DFT results

With rigid-ion Morse (force field), we obtain for CaSr$_4$O$_5$ [I4/m, #87] an isotropic shear modulus μ (Hill approximation) of 44.96 GPa, an isotropic Young's modulus in the Voigt–Reuss–Hill (VRH) scheme of 114.1 GPa, an elastic tensor component C$_{11}$ of 167.6 GPa, an elastic tensor component C$_{12}$ of 48.16 GPa, an elastic tensor component C$_{13}$ of 31.17 GPa and an elastic tensor component C$_{33}$ of 182.4 GPa.
With PET-OMAD-S (machine-learned potential), we obtain for Cu$_2$RhHf$_3$ [P4/mmm, #123] a B$_0$ of 140 GPa.
With TM, we obtain for a neutral As vacancy (VAs) (site 2 of 2) in AuSr$_8$As$_5$ [I$\bar{4}$, #82] (28-atom supercell, referenced to the pure elements) (remark: doubtful: it includes the strain energy of another functional's geometry) a formation energy E$_f$ of 3.14 eV.
With r2SCAN+rVV10, we obtain for Ni$_2$Co$_4$PdPt$_5$ [Imm2, #44] (remark: doubtful: it includes the strain energy of another functional's geometry) a formation energy of -0.11 eV atom⁻¹.
Calculations on CdGeTeO$_6$(11$\bar{2}$0) surface [P312, #149] (10.1-Å-thick slab) with mBEEF yield an electron affinity of 6.48 eV.
With DD-r2SCANH, we obtain for Ga$_6$InP$_7$ [R3, #146] (remark: doubtful: the k-points may have missed a band edge, or a crossing of bands) a computed widest gap in the density of states around E$_F$ of 2.447 eV and a computed energy separation between the highest filled and lowest empty states of 2.447 eV.
With DFT-HSE06, we obtain for CsBeBr3 [C2/m] a cell parameter a of 12.22 Å, a b lattice parameter of 9.566 Å and a cell parameter along the c axis of 6.085 Å.
Calculations on HgMg$_3$Se$_4$ [P$\bar{4}$3m, #215] with mBEEF yield a formation energy of -1.11 eV atom⁻¹.